| compound | symmetry | functional | K0 [GPa] |
|---|---|---|---|
| Fe₃Co₃Pd₂ | P4mm | MACE-MPA-0 (machine-learned potential) | 167 |